Simulation summary

crystal & symmetry & functional & result \\
\hline
YTaAl4 & F-43m & rev-vdW-DF2 & density of states within about 0.2 eV of the Fermi level 0.310 states/eV per atom \\
ordered Ta0.75Nb0.25W & P4/mmm & HSE06 & density of states within about 0.2 eV of the Fermi level 0.648 states/eV per atom; shear modulus (Hill average) 54.05 GPa; Young's modulus (Hill average) 151.6 GPa; elastic constant C11 367.8 GPa; elastic constant C12 196.4 GPa; elastic constant C13 207.5 GPa \\